First-principles data

tetragonal GaKTe₂ (I-42d, no. 122) by G0W0 with the Wannier-Mott model (from r2SCAN) (remark: with the binding by the Wannier-Mott model) → calculated optical bandgap at the G0W0/BSE level 2.46 eV, G0W0-BSE energy of the first direct exciton 2.46 eV
orthorhombic AlMoO₄ (Cmmm, no. 65) by Boltzmann equation in r2SCAN+U (remark: without scattering by spins) → ratio of maximum to minimum directional lattice thermal conductivity at 300 K from the Boltzmann transport equation with r2SCAN+U 1.31, r2SCAN+U BTE phonon thermal conductivity κph in the direction of poorest heat conduction at 300 K 18.29 W/m-K, r2SCAN+U BTE lattice thermal conductivity κ_lat at 300 K, averaged over x, y and z 21.83 W/m-K, mean phonon thermal conductivity κph at 300 K and 50 nm grain size calculated using r2SCAN with a Hubbard U correction 11.9 W/m-K
tetragonal Cd₂Hg₂MgTe₅ (I-4m2, no. 119) by r2SCAN → formation enthalpy -0.5 eV atom⁻¹
cubic double perovskite strontium aluminum tantalate(110) surface by r2SCAN → γ_surf 1.6 J/m²
monoclinic O₉Pb₂V₃ (Cc, no. 9) by r2SCAN+U → formation enthalpy -2.2 eV atom⁻¹
monoclinic Ca₃Mo₂O₇ (Cc, no. 9) by r2SCAN+U with independent particles and r2SCAN+U's gap, where absorption reaches 1 per μm → threshold energy hν for an absorption coefficient of 1 per micron 1.64 eV
rhombohedral GeSb₂Se₄ (R3m, no. 160) by r2SCAN+rVV10 → rigidity modulus 23 GPa, E 57 GPa
orthorhombic Ge₂MgO₅ (Cmcm, no. 63), temperature: 300, grain: 20, mass of: Ge, mass: 118.7 by Boltzmann equation in r2SCAN, with Ge's mass set to 118.7 → coherence fraction κC/(κP + κC) at 300 K from r2SCAN BTE calculations with one element's mass modified 9.34 %, 4-phonon to total scattering rate ratio τ_4ph⁻¹/τ_tot⁻¹ for heat-carrying modes with one element's mass rescaled (phonon BTE, r2SCAN, 300 K) 11.5 %, phonon MFP at 50% κL accumulation at 300 K from the r2SCAN BTE with the atomic mass of one element modified 52.6 nm, r2SCAN phonon thermal conductivity in the a direction at 300 K from Boltzmann transport theory with one element's mass artificially altered 5.44 W/m-K, b-axis lattice thermal conductivity at 300 K (BTE, r2SCAN) with the atomic mass of one element changed 5.94 W/m-K, phonon thermal conductivity in the c direction at 300 K from the BTE with r2SCAN force constants and one element assigned a different mass 6.08 W/m-K